First-principles data

1. HgCe3 (I4/mmm): DFT (PBEsol) density of states within about 0.2 eV of the Fermi level 3.400 states/eV per atom, mean Fermi velocity 1.563 10⁵ m/s, spin polarisation near the Fermi level 23.62 %, largest spin moment on one atom 0.353 μB
2. ZrBaGe2O7 (Imma): DFT (PBEsol) density 6.261 g/cm³, mean distance to the nearest neighbour 1.983 Å, lattice constant a 6.835 Å, lattice constant b 7.228 Å, lattice constant c 10.43 Å, mean distance from the Zr site to its 2 nearest neighbours 1.985 Å
3. Zn3FeGe2O8 (P21/c): PBE+U largest spin moment on one atom 3.750 μB
4. CsRbF2 (R-3m): DFT (PBE) lattice constant a 4.189 Å, lattice constant c 20.59 Å, density 4.082 g/cm³, mean distance to the nearest neighbour 2.937 Å